First-principles data

At the r²SCAN level, Na_Mg-N_O in periclase (MgO) (Cs geometry, charge q = +4) shows a mean N–O distance (defect N to 3 O neighbours) of 1.442 Å, a mean Na–O distance (defect Na to 3 O neighbours) of 2.100 Å and a net spin magnetic moment of 0 Bohr magnetons.